Calculated properties

Within r2SCAN, for one domain at 0 K, PbF2 (space group P6_3mc) is found to have an absolute value of the piezoelectric charge constant d33 along the c axis of 25.3 pC/N.
CsKTeS2 (space group Cmc21) was studied in r2SCAN+rVV10, for one domain at 0 K, where its absolute value of the piezoelectric charge constant d33 along the c axis equals 13.9 pC/N.
Ba2CdCl6 (space group P-62m) was studied in r2SCAN+rVV10, for one domain at 0 K, where its absolute value of the piezoelectric charge constant d33 along the c axis equals 0.0 pC/N.
Rb2W4O13 (space group P6) was studied in r2SCAN, for one domain at 0 K, where its absolute value of the piezoelectric charge constant d33 along the c axis equals 44.5 pC/N.
Within r2SCAN, for one domain at 0 K, CsXeF7 (space group P2_13) is found to have an absolute value of the piezoelectric charge constant d33 along the c axis of 0.0 pC/N.
TbBS3 (space group Pna2_1) was studied in r2SCAN, for one domain at 0 K, where its absolute value of the piezoelectric charge constant d33 along the c axis equals 0.3 pC/N.
Rb2GaAlF6 (space group Fm-3m) was studied in a symmetry test for piezoelectricity, where its absolute value of the piezoelectric charge constant d33 along the c axis equals 0.0 pC/N, its maximum electromechanical coupling coefficient k_t² equals 0.0 %, its piezoelectric charge coefficient d33 along the direction of its maximum equals 0.0 pC/N, its largest e33 over all crystal orientations equals 0.00 C/m2, its maximum effective transverse piezoelectric coefficient e31,f equals 0.00 C/m2 and its maximum longitudinal piezoelectric voltage coefficient equals 0 mV m/N.
Within r2SCAN+rVV10, for one domain at 0 K, Na2AgAsCl6 (space group R3) is found to have an absolute value of the piezoelectric charge constant d33 along the c axis of 4.1 pC/N.
SrAcAlO4 (space group I4mm) was studied in PBEsol, for one domain at 0 K, where its absolute value of the piezoelectric charge constant d33 along the c axis equals 14.2 pC/N.
Within r2SCAN, for one domain at 0 K, NaOH·H2O (space group Pna2_1) is found to have an absolute value of the piezoelectric charge constant d33 along the c axis of 12.4 pC/N.
SrCdAsH (space group P3m1) was studied in r2SCAN, for one domain at 0 K, where its absolute value of the piezoelectric charge constant d33 along the c axis equals 34.8 pC/N.
RbTaOCl4 (space group P2/c) was studied in a symmetry test for piezoelectricity, where its absolute value of the piezoelectric charge constant d33 along the c axis equals 0.0 pC/N, its maximum electromechanical coupling coefficient k_t² equals 0.0 %, its piezoelectric charge coefficient d33 along the direction of its maximum equals 0.0 pC/N, its largest e33 over all crystal orientations equals 0.00 C/m2, its maximum effective transverse piezoelectric coefficient e31,f equals 0.00 C/m2 and its maximum longitudinal piezoelectric voltage coefficient equals 0 mV m/N.
Within r2SCAN, for one domain at 0 K, BaNb2O6 (space group P4) is found to have an absolute value of the piezoelectric charge constant d33 along the c axis of 38.1 pC/N.
BaZnSiO4 (space group I-4) was studied in r2SCAN, for one domain at 0 K, where its absolute value of the piezoelectric charge constant d33 along the c axis equals 0.0 pC/N.
Within r2SCAN+rVV10, for one domain at 0 K, BaGa2GeS6 (space group P1) is found to have an absolute value of the piezoelectric charge constant d33 along the c axis of 1.0 pC/N.
LiGaO2 (space group I-42d) was studied in r2SCAN, for one domain at 0 K, where its absolute value of the piezoelectric charge constant d33 along the c axis equals 0.0 pC/N.
KTiO(BO3) (space group P3) was studied in r2SCAN, for one domain at 0 K, where its absolute value of the piezoelectric charge constant d33 along the c axis equals 45.0 pC/N.
Within r2SCAN+rVV10, for one domain at 0 K, BaI2 (space group P-62m) is found to have an absolute value of the piezoelectric charge constant d33 along the c axis of 0.0 pC/N.
Within r2SCAN, for one domain at 0 K, MgZrO3 (space group R3c) is found to have an absolute value of the piezoelectric charge constant d33 along the c axis of 1.4 pC/N.
Within r2SCAN, for one domain at 0 K, K3MoO3F3 (space group R3) is found to have an absolute value of the piezoelectric charge constant d33 along the c axis of 19.0 pC/N.
Within r2SCAN, for one domain at 0 K, Ba3Ga3Si2AsO14 (space group P321) is found to have an absolute value of the piezoelectric charge constant d33 along the c axis of 0.0 pC/N.
Within r2SCAN+rVV10, for one domain at 0 K, NaLi4I5 (space group Cmc21) is found to have an absolute value of the piezoelectric charge constant d33 along the c axis of 41.0 pC/N.
Nd3AgSiSe7 (space group P6_3) was studied in r2SCAN+rVV10, for one domain at 0 K, where its absolute value of the piezoelectric charge constant d33 along the c axis equals 10.4 pC/N.